DFT results

CoZn (space group #123), (110) surface plane | r2SCAN | surface energy 1.65 J/m²
Sr3La3CoPd5As6 (space group #157), double counting: fixed, bands: r2scan, kelvin: 600 | r2SCAN+DMFT at 600 K with a fixed double counting | percentage of magnetic-ion-derived states at the poorer edge of the DMFT gap E_g, reported as 0 if E_g is zero or set by a wide band 0.00 %
Sc2SiSe5 (space group #2) | r2SCAN+rVV10 | theoretical minimum direct band gap 1.48 eV
CaMgO2 (space group C2/m) | r2SCAN+rVV10 | magnetic moment 0.00 μB/atom
Fe4Co3Ni (space group P4/mmm), (110) surface | r2SCAN | surface energy 2.42 J/m²
zinc-blende BN | HSE06 | theoretical E_g 5.80 eV [experiment: band gap 6.4 eV (cubic)]
Ru2SeS3 (space group R-3) | HSE06 | theoretical minimum direct band gap 1.64 eV
LiGaO2 (space group #33) | r2SCAN | rigidity modulus 50 GPa | Young's modulus 129 GPa